DFT results

AlZnPS (R3m), (11-20) surface plane, 17.2 Å film by DFT-r2SCAN => ionization potential 6.05 eV